{"compound": "InGaZnO₄", "space_group": "P2/m, no. 10", "system": "Zn-on-Ga antisite paired with a Zn-on-Ga antisite (Zn_Ga–Zn_Ga), Ga and Zn ordered in rows, charge 0, spin 1, about C2h symmetry, nucleus: In with 6 O at 2.16 to 2.21 Å, 3.27 Å from the atom with the most spin, mean of 2 alike", "method": "r²SCAN on HSE06 geometries", "remark": "the isotropic part lacks core polarization", "¹¹⁵In isotropic hyperfine constant [MHz]": -14.8, "anisotropic ¹¹⁵In hyperfine interaction constant b (A∥ = a + 2b) [MHz]": -0.09}
{"compound": "bixbyite In₂O₃", "space_group": "Ia3̄, no. 206", "system": "In-site Sn paired with an In-site vacancy (Sn_In–V_In), charge -1, spin 1/2, on the In site with 6 O at a mean 2.18 Å and the In site with 6 O at a mean 2.19 Å, about C1 symmetry, nucleus: In with 6 O at 2.12 to 2.23 Å, 4.7 Å from the atom with the most spin", "method": "DD-PBE0 on HSE06 geometries", "remark": "this charge is never the stable one; the isotropic part lacks core polarization", "¹¹⁵In isotropic hyperfine constant [MHz]": -18.9, "anisotropic ¹¹⁵In hyperfine interaction constant b (A∥ = a + 2b) [MHz]": 1.00}